When SnCrSe2 (space group P2_1/m) is calculated with r2SCAN+rVV10, the plasma frequency is 3.87 eV, the rms Fermi velocity is 6.41 ×10⁵ m/s, the resistivity times mean free path is 25.1 ×10⁻¹⁶ Ω m², the lowest plasma frequency is 1.16 eV, the highest plasma frequency is 5.03 eV and the resistivity times mean free path along best axis is 14.9 ×10⁻¹⁶ Ω m².